compound, space group, case, method, remark, theoretical shear strength normalised by the shear modulus
indium arsenide, "F-43m, no. 216", fully relaxed (001)[100] shear deformation, r2SCAN, this method missed its lab check, 0.232